## bare TiN(100) versus amorphous SiO2 with 4.1 OH per nm², initial uptake of (2,4-dimethylpentadienyl)(ethylcyclopentadienyl)ruthenium after the inhibitor butanethiol (100 Pa; a layer with a one-molecule gap in each cell wherever it stays), precursor at 10 Pa
transition-state theory on optB88-vdW//r2SCAN+rVV10 (no better than guessing on published processes) results
remark: r2SCAN+rVV10 missed its lab check on sticking probabilities; first steps on ideal surfaces, not a film's selectivity; one patch of a glass that a learned potential made; the limits are for a further step that takes 1 s or no time; the slab has a lower form; this approach missed its lab check on selectivity; uptake on SiO2 is rough; uptake on TiN(100) may be too low
lower limit of lg(r_TiN(100)/r_SiO2) at 150 °C: -73.2
lower limit of lg(r_TiN(100)/r_SiO2) at 250 °C: -55.9
lower limit of lg(r_TiN(100)/r_SiO2) at 350 °C: -47.9
upper limit of log10 of the uptake rate on TiN(100) over that on SiO2 at 150 °C: -62.4
upper limit of log10 of the uptake rate on TiN(100) over that on SiO2 at 250 °C: -50.7
upper limit of log10 of the uptake rate on TiN(100) over that on SiO2 at 350 °C: -43.5